Calculated properties

Crystal, Symmetry, Method, Enthalpy of formation [eV atom⁻¹]
RbLiCd3O4, "Cm, no. 8", MACE-MPA-0+D3(BJ) (machine-learned potential), -1.4
Cd3ZnSe3Te, Cm, PET-OMat-S (machine-learned potential), -0.6